DFT results

subsurface interstitial O under the Al/Sc-terminated Al3Sc(111) surface, the most weakly bound atom of an adsorbed layer of 10.3 O atoms/nm² (9 per cell), with the others left on the surface, most stable site 2.15 to 4.3 Å deep / RPBE on rescaled rev-vdW-DF2 geometries (remark: the same calculation in rev-vdW-DF2 missed its lab check on pure metals; the layer reconstructs the surface, and other reconstructions may be lower) / ΔE relative to on-surface O: 1.13 eV